| Crystal | Space group | System | Theory | Result |
|---|---|---|---|---|
| Ti5C4N | Immm, No. 71 | +1.5% biaxial strain in the (010) plane | DFT (r2SCAN) | N(E) within ~0.2 eV of EF 0.185 states/eV per atom; total energy per atom referenced to zero strain 8.037 meV/atom; average in-plane stress (σxx + σyy)/2 (tensile > 0) 8.534 GPa |
| V3Cr5 | Cmmm, No. 65 | - | optB88-vdW | N(E) within ~0.2 eV of EF 0.574 states/eV per atom |
| MnV2B4 | Immm, No. 71 | on the lattice of MnFe2B4 | DFT (LDA) | N(E) within ~0.2 eV of EF 0.424 states/eV per atom; spin polarisation near the Fermi level 1.66 %; max. atomic spin moment ms 1.016 μ_B; E_MAE (easy axis > 0) 0.006 meV/atom; volumetric magnetocrystalline anisotropy Kmc (positive for easy axis, negative for easy plane) 0.132 MJ/m³; orbital moment m_orb of the most strongly magnetic element -0.015 μ_B |
| Sb2RuFeO6 | Cm, No. 8 | - | DFT (PBEsol) | N(E) within ~0.2 eV of EF 0.661 states/eV per atom; spin polarisation near the Fermi level -35.10 %; max. atomic spin moment ms 3.669 μ_B |
| BaPt3Cu2 | P6/mmm, No. 191 | +2.4% uniaxial strain along [0001], other dimensions held | DFT (LDA) | N(E) within ~0.2 eV of EF 0.454 states/eV per atom; total energy per atom referenced to zero strain 7.438 meV/atom; uniaxial stress (+ tensile, − compressive) 5.942 GPa |
| Zn4Cu3 | I4/mmm, No. 139 | +3% uniaxial strain along [110] | DFT (LDA) | N(E) within ~0.2 eV of EF 0.229 states/eV per atom |
| L10 PdHg | - | +3% shear strain between [100] and [001] | LDA (VWN) | N(E) within ~0.2 eV of EF 0.275 states/eV per atom; mean Fermi velocity ⟨vF⟩ 9.718 10⁵ m/s |
| MgGa6Al | P4/mmm, No. 123 | at 10 GPa | MS2 | N(E) within ~0.2 eV of EF 0.341 states/eV per atom |
| AgMnF3 | Pm-3m, No. 221 | on the lattice of AgZnF3 | r²SCAN+SOC | N(E) within ~0.2 eV of EF 0.181 states/eV per atom; max. atomic spin moment ms 4.475 μ_B; magnitude of the largest atomic orbital magnetic moment 0.005 μ_B |
| Zr2PdCu | P4/mmm | - | hybrid DFT (HSE06) | N(E) within ~0.2 eV of EF 0.639 states/eV per atom; mean Fermi velocity ⟨vF⟩ 4.465 10⁵ m/s |
| Ba2GaSb2 | Cmc2_1, No. 36 | - | DFT (PBEsol) | N(E) within ~0.2 eV of EF 0.345 states/eV per atom |
| CaZn3In | I4mm | - | DFT (r2SCAN) | N(E) within ~0.2 eV of EF 0.396 states/eV per atom |